{"formula": "BaPbTi₂O₆", "sg": "P4mm, tetragonal", "xc": "DD-RSH-CAM+SOC", "theoretical energy gap [eV]": 4.04}
{"formula": "K₄InI₄Br", "sg": "Cm, monoclinic", "xc": "DFT-r2SCAN", "mh* (harmonic average over directions) [m_0]": 0.675, "highest Γ-point phonon frequency of the simulation cell [cm-1]": 118.5, "enthalpy of mixing ΔH_mix from the I4/m end members K₄InBr₅ and K₄InI₅ [meV atom⁻¹]": 5.246}
{"formula": "Mo₂RuNi", "sg": "Pmmm, orthorhombic", "xc": "DFT (LDA)", "density of states N(E) averaged over approximately EF ± 0.2 eV [states/eV per atom]": 0.947, "mean magnitude of the group velocity on the Fermi surface [10⁵ m/s]": 3.535}
{"formula": "Ti₂Au", "sg": "I4/mmm, tetragonal", "xc": "DFT-r2SCAN", "softest optical mode frequency at q = 0 (negative if unstable) [cm-1]": 120.5}